{"formula": "K2HgSiTe4", "sg": "I-42m", "xc": "mBJ", "mean electron effective mass [electron masses]": 0.40}